DFT results

We ran r2SCAN+rVV10 on monoclinic HfEr2Cs2Te6 (C2/m) and found that its electron density of states mass is 0.95 m_e, its effective density of conduction states at 300 K is 2.3e+19 per cm³, its distance to the next conduction band is 0.24 eV, its hole mass is 0.45 m_e, its hole density of states mass is 1.2 m_e and its effective density of valence states at 300 K is 3.2e+19 per cm³.
We ran r2SCAN on monoclinic AuPaP2O8 (C2/m) and found that its energy above hull is 17 meV/atom, its cohesive energy is 5.76 eV/atom, its density is 4.74 g/cm³ and its formation energy with spin-orbit coupling is -2.489 eV/atom.